Simulation summary

We ran rev-vdW-DF2 on r2SCAN+rVV10 geometries on single Pb atom on freestanding 1T-PtS₂ monolayer with two S vacancies at nearest sites on opposite faces (remark: the same calculation in r2SCAN+rVV10 missed its lab check; the empty opening is metastable) and found that its most favourable site energy, adatom on the perfect sheet taken as zero is -2.12 eV and its ΔETS for passing through the sheet (ref. adatom on pristine sheet) is 0.02 eV.